Simulation summary

At the r2SCAN meta-GGA level, MoSi3C4 (Cm, no. 8) shows a density of states N(E) averaged over approximately E_F ± 0.4 eV of 0.191 states/eV per atom.

At the DFT (PBE) level, the point defect As_C (site 6 of 6) in TiSiC2 (P3m1, no. 156) (1 in 18) shows a theoretical largest eigenvalue gap in the neighborhood of the Fermi level of 1.050 eV and a theoretical E_LUMO − E_HOMO of 0.000 eV.

According to DFT (PBEsol), the point defect V_As^0 in NaCl-type aluminum arsenide (54-atom cell) has a density of states N(E) averaged over approximately E_F ± 0.4 eV of 0.322 states/eV per atom.

According to PET-MAD-S 1.6 (machine-learned potential), the (100) facet of Ga3AsSb2 (Imm2, no. 44) (6.4 Å film) has a specific surface energy of 0.61 J m⁻².

According to DFT (PBE), Ti2GeO6 (C2, no. 5) has a density of 2.675 g/cm3, a mean NN distance of 1.782 Å, an a-axis length of 9.520 Å, a b of 5.657 Å, a unit-cell edge length c of 6.097 Å and a β (conventional cell) of 91.43 °.

According to DFT (PBE), InGaAl2N4 (Pm) has an average electronic part of the relative permittivity of 5.702.

At the DFT (PBEsol) level, the (100) facet of ZrPtGe2 (Pmn21, no. 31) (4.1 Å film) shows a density of states N(E) averaged over approximately E_F ± 0.2 eV of 0.623 states/eV per atom.

At the DFT-LDA level, Tl3Pb (P63/mmc, no. 194) shows a density of states N(E) averaged over approximately E_F ± 0.2 eV of 0.491 states/eV per atom.

According to DFT-LDA, the (010) facet of indium(I) iodide (InI) (Cmcm, no. 63) (18.7 Å film) (remark: doubtful: it includes the strain energy of another functional's geometry) has a specific surface energy of 0.23 J m⁻².

According to r2SCAN meta-GGA, a two-dimensional crystal of CuCdAsBr (remark: doubtful) has an electron work function of 5.25 eV.

According to r2SCAN+D4, the point defect V_Al^0 (site 1 of 5) in GaAl5N6 (P3m1, no. 156) (48-atom cell) has a total magnetic moment per cell of 2.969 μ_B and a largest local spin magnetic moment μ_spin of 0.492 μ_B.

At the r2SCAN meta-GGA level, the (110) facet of LiPd2Cu (Fm-3m, no. 225) (6.4 Å film) (remark: doubtful) shows a density of states N(E) averaged over approximately E_F ± 0.2 eV of 0.463 states/eV per atom.

At the LDA (VWN) level, the (001) facet of TaNb2 (Fmmm, no. 69) (21.1 Å film) (remark: doubtful: it includes the strain energy of another functional's geometry) shows a specific surface energy of 2.34 J m⁻².

According to WC, the (11-20) surface of GeSi5 (P3m1) (3.9 Å film, hydrogen-capped) has a valence band maximum below the vacuum level of 5.04 eV.

At the DFT (PBE) level, the point defect C_N in Ta2NbN3 (P-6, no. 174) (1 in 18) shows an a-axis length of 5.237 Å, a unit-cell edge length c of 2.923 Å, an avg. dopant–NN distance (5 neighbors) of 2.151 Å and a change in average atomic volume of 0.256 %.

At the PW91 level, HgZnSe2 (P3m1, no. 156) shows a theoretical E_LUMO − E_HOMO of 0.000 eV.

According to DFT-LDA, a neutral As-on-Al antisite (next to 3 As and 1 Sb) in Al5PAs2Sb2 (Cm) (30-atom cell, from the pure elements) (remark: doubtful: it includes the strain energy of another functional's geometry) has a ΔE_f of 1.95 eV.

At the PW91 level, the (100) facet of Zr4TiC5 (C2/m, no. 12) (9.5 Å film) shows a density of states N(E) averaged over approximately E_F ± 0.2 eV of 0.470 states/eV per atom.

At the r2SCAN meta-GGA level, ScSn3 (P63/mmc, no. 194) shows an a-axis length of 6.302 Å, a unit-cell edge length c of 5.732 Å, a density of 6.757 g/cm3, a mean NN distance of 3.118 Å and a shortest interatomic contact of 3.107 Å.

At the DFT (PBE) level, InGaAl2O6 (R3, no. 146) shows a hole conductivity effective mass (directional harmonic mean) of 2.022 m₀ and an enthalpy of mixing ΔH_mix from the R32 end members GaAlO3 and InAlO3 of 4.634 meV per atom.

At the DFT (PBEsol) level, the (001) facet of beta-iron monoboride (Pnma, no. 62) (9.9 Å film) shows a specific surface energy of 3.30 J m⁻².

According to PET-OMAD-S (machine-learned potential), PdSeS (P21/c, no. 14) has a V/N of 20.2 Å³ per atom.

At the DFT (PBEsol) level, the point defect V_Zr^0 in ZrW2 (Fd-3m, no. 227) (24-atom cell, W-rich) (remark: doubtful: it includes the strain energy of another functional's geometry) shows a ΔE_f of 6.40 eV.

At the optB86b-vdW level, the (111) facet of Cu3Au-type TiZn3 (6.7 Å film) shows a theoretical energy gap of 0.00 eV.

According to PBE+rVV10L, the point defect Sn_Si^0 (next to 2 Ge, 1 Si and 1 Sn) in SnGeSi (Pm, no. 6) (24-atom cell, from the pure elements) (remark: doubtful: it includes the strain energy of another functional's geometry) has a ΔE_f of -0.01 eV.

According to MACE-MPA-0+D3(BJ) (machine-learned potential), Li2InGaSe4 (Pm, no. 6) has a V/N of 24.2 Å³ per atom.

At the DFT-LDA level, the (010) facet of GeSi2N4 (P21/m, no. 11) (6.0 Å film) shows an EA of 4.87 eV.

According to vdW-DF-C09, a two-dimensional crystal of ReAg2Cl6 (R-3, no. 148) (2 layers) has a valence band maximum below the vacuum level of 6.22 eV.

At the DFT (PBEsol) level, Al2AsP (P-4m2) (remark: doubtful: it includes the strain energy of another functional's geometry) shows an enthalpy of mixing ΔH_mix from the F-43m end members AlAs and AlP of 6.468 meV per atom.

According to rSCAN, ilmenite TiFeO3 (R-3) has a magnetic moment per atom of 0.80 Bohr magnetons per atom.

At the HSE06@PBE level, the (11-20) facet of CdZn2Te3 (P3m1, no. 156) (4.5 Å film) shows a valence band maximum below the vacuum level of 5.92 eV.

According to AM05, ZrTiSi2 (Pm, no. 6) (remark: doubtful: it includes the strain energy of another functional's geometry) has an enthalpy of formation of -0.95 eV/atom.